Calculated properties

* ScGaO3 (R-3), pair: Ga Sc: PET-MAD, in a cluster expansion on structures that the potential relaxed and DFT didn't disordering temperature from a cluster expansion fitted to a machine-learning potential 210 K, temperature of complete disorder from a cluster expansion fitted to a machine-learned potential 220 K, fraction of antisite defects at 1000 K (ML potential cluster expansion) 50 %, cluster-expansion ordering energy based on a machine-learned interatomic potential 6 meV per atom